DFT results

Calculations on LiNi2Sn (Fm-3m) with r2SCAN yield a modulus of elasticity in shear of 31 GPa and a modulus of elasticity of 86 GPa. With r2SCAN, we obtain for BeWSiO6 (P312) a K_0 of 284 GPa. Calculations on M'-type ErTaO4 with r2SCAN yield an E_form of -3.60 eV per atom. With r2SCAN, we obtain for MgAl3SiAs5 (C222_1) a net magnetic moment μ of 0.00 μB per atom. With r2SCAN, we obtain for SrIr2As2 (P4/nmm) a density of 11.01 g/cm^3, an energy above the lowest-energy combination of other phases of 61 meV per atom, an atomization energy per atom of 5.02 eV per atom and a D(E_F) of 0.35 per eV per atom. Calculations on LaMn3 (Pm) with r2SCAN yield a modulus of elasticity in shear of 24 GPa and a modulus of elasticity of 61 GPa. With r2SCAN+U, we obtain for TiV2O7 (P2_1/c) a modulus of elasticity in shear of 22 GPa and a modulus of elasticity of 56 GPa. Calculations on Sr2ZrO4 (Pbca) with PBE0 yield an E_g^PBE0 of 5.98 eV. With r2SCAN, we obtain for Li2TaNbRh2In2 (R3m) a clamped-ion permittivity ε_∞ computed with the r2SCAN functional of 22.69. With PET-MAD, we obtain for Sn2OIF (Cccm) (temperature: 400) a thermal expansion anisotropy (α_max − α_min along the cell axes) from 300 K to 400 K in MD with a universal potential of 9.2 10⁻⁶/K. Calculations on Ag5Br2Cl4 (R-3m) with r2SCAN yield a smallest eigenvalue of the plasma frequency tensor of 0.54 eV, a second-highest principal plasma energy divided by the highest of 1, a solar absorptivity of a planar surface of 80 %, a luminous transmittance in daylight (10 nm film) of 95 %, a localized surface plasmon resonance quality factor −ε_1/ε_2 at 633 nm of 0.00 and a reflectance R at λ = 633 nm of 7 %. Calculations on Nb9O8N (P4/mmm) with r2SCAN yield a K_0 of 261 GPa. Calculations on TiW2Re (F-43m) with r2SCAN yield a modulus of elasticity in shear of 122 GPa and a modulus of elasticity of 320 GPa. Calculations on Sc4SnS8 (C2/m) with r2SCAN, quasi-harmonic to first order yield a direction-averaged linear expansion coefficient α_L(300 K) computed with the r2SCAN functional of 9.7 10⁻⁶/K, a r²SCAN mean coefficient of linear thermal expansion (CLTE) between 300 and 1000 K of 10.4 10⁻⁶/K, an average Grüneisen parameter at room temperature (r2SCAN) of 0.86 and a r2SCAN thermal pressure coefficient at room temperature of 1.42 MPa/K. Calculations on Zn2Ge3O8 (P4_332) with r2SCAN yield a lattice contribution to the thermal conductivity at room temperature, maximized over direction (Boltzmann equation, r2SCAN functional) of 10.97 W/m·K and a r2SCAN lattice thermal conductivity to linear CTE ratio κ_L/α at room temperature of 2.08 MW/m. Calculations on NaZnSnSb (P2_12_12_1) with r2SCANh yield a calculated bandgap energy of 0.73 eV. Calculations on SiAs4S8 (I-4) with DD-r2SCANH with spin-orbit coupling yield a smallest vertical gap relative to the band gap E_g, both from DD-r2SCANH of 0.02 eV. Calculations on PaGe (C2/m) with r2SCAN yield a K_0 of 97 GPa. With r2SCAN, we obtain for Ba7SrBi4Al4O24 (P-43m) a modulus of elasticity in shear of 94 GPa and a modulus of elasticity of 232 GPa. Calculations on GeSi2As (P-3m1) with r2SCAN+D4 yield a cell volume per atom of 22.1 Å³/atom. Calculations on Mg3GaAlTe4 (I-4m2) with r2SCAN+rVV10 yield a cell volume per atom of 31.8 Å³/atom. With r2SCAN+rVV10, we obtain for the (10-14) surface of NaNbTe2 (P63/mmc) a γ_surf of 0.65 J/m^2. With r2SCAN, we obtain for Ca3Sc4Bi4 (Immm) a modulus of elasticity in shear of 25 GPa and a modulus of elasticity of 65 GPa. Calculations on Na10Cu5Ti4SnO20 (C2/m) with r2SCAN+U yield a modulus of elasticity in shear of 67 GPa and a modulus of elasticity of 167 GPa. With r2SCAN+U, we obtain for FeMoO3 (C2/m) a largest local moment of 3.71 μB, a J_s of 0.38 T and an E(lowest non-FM order) − E(FM) of -223 meV per magnetic atom. Calculations on LiMg2Si4As7 (P2_1) with LDA yield a K_0 of 61 GPa. Calculations on a (11-22)-oriented RhB surface (P-6m2) with r2SCAN yield a γ_surf of 1.61 J/m^2. Calculations on Sr2Al2SnGeB2O12 (P-3) (temperature: 300) with Boltzmann equation in PET-MAD, on a structure that the potential relaxed and DFT didn't yield a mean LTC at room temperature (phonon Boltzmann equation, machine-learned force field) of 4.48 W/m·K, a lattice thermal conductivity (LTC) along the highest-LTC direction, MLFF-based BTE, 300 K of 5.47 W/m·K, a smallest eigenvalue of κ_lat (ML potential, phonon BTE, T = 300 K) of 2.50 W/m·K, a ratio of largest to smallest principal lattice thermal conductivity at room temperature from the phonon Boltzmann equation with a machine-learnt potential of 2.19, a κ_L,avg (300 K, isotopically pure, BTE, MLIP) of 4.53 W/m·K and a MLIP-BTE average phonon linewidth normalized by frequency at room temperature of 1.74 %. With PBEsol, we obtain for Cr3BeSiB4 (Imm2) a density of 5.31 g/cm^3, an energy above the lowest-energy combination of other phases of -17 meV per atom and a D(E_F) of 0.38 per eV per atom. With r2SCAN, we obtain for NaBaN (P213) a calculated bandgap energy of 0.79 eV. With r2SCAN, we obtain for Pd2ZnAl (Fm-3m) (spin-orbit: if heavy) a r2SCAN resistivity of a square wire of width 8 nm at room temperature, including any spin-orbit correction of 18.0 micro-ohm cm. With r2SCAN, we obtain for HfTi3N4 (Pm-3m) a density of 7.76 g/cm^3, an energy above the lowest-energy combination of other phases of 37 meV per atom, an atomization energy per atom of 6.85 eV per atom and a D(E_F) of 0.41 per eV per atom.